Simulation summary

Task: estimate the r2SCAN+rVV10 result for HgGa4As4Se (R3m).
Answer: rigidity modulus 38 GPa and elastic modulus 97 GPa

Task: estimate the r2SCAN meta-GGA result for VFeCo2 (P4/mmm).
Answer: calculated bandgap energy 0.0 eV